Computed values

1. hexagonal PbO in #186: rVV10 calculated Eg 1.5 eV; vs measured: PbO (phase not stated): band gap = 1.9 eV (298 K)